First-principles data

olivine-type Mg2SiS4 was studied in r2SCAN, where its density ρ equals 2.43 g/cm3, its formation energy ΔEcp relative to the most competing phases equals -44 meV per atom and its E_coh equals 4.17 eV per atom.